First-principles data

## near-interface Si dangling-bond defect backed by one Si and two O in SiO<sub>2</sub> on Si(110), 1.4 Å into the amorphous SiO2 from interface 1, total charge 0, reaction: Si-H + H′2 → Si-H′ + HH′
RPBE + transition-state theory with a kT/h prefactor results
remark: one path at one site in one model; the same calculation in HSE06 missed its lab check
log10 of the zero-point-corrected forward rate per second (at 125 °C): -9.4
log10 of the zero-point-corrected forward rate per second (at 400 °C): 0.0
log10 of the zero-point-corrected reverse rate per second (at 125 °C): -17.7
log10 of the zero-point-corrected reverse rate per second (at 400 °C): -5.0